Within PBE-D3(BJ), ferrierite-type SiO₂ at 264 K and 3.5 bar is found to have an energy above the quartz form of 10.3 kJ/mol per T.